{"formula": "Pb4SnS5", "sg": "R-3m", "xc": "DFT (r2SCAN)", "D_calc [g/cm³]": 7.01, "energy above the convex hull of competing phases [meV atom⁻¹]": 23, "cohesive energy per atom [eV per atom]": 3.54}
{"formula": "CrFeP", "sg": "Pnma, no. 62", "xc": "r2SCAN+DMFT at 600 K with a fixed double counting, paramagnetic, with an assumed rate for phonons", "DMFT-calculated specific electrical resistance at 600 K [micro-ohm cm]": 347, "thermopower at 600 K from DMFT [uV/K]": 6.4}
{"formula": "Hg₅Pb", "sg": "Pmmn, no. 59", "case": "(021) facet", "xc": "r2SCAN+rVV10", "surface formation energy [J/m²]": 0.49}
{"formula": "Bi3InTe6", "sg": "R3m", "xc": "strained cells' stresses (r2SCAN+rVV10)", "P-wave modulus M as provided to AMSET [GPa]": 43}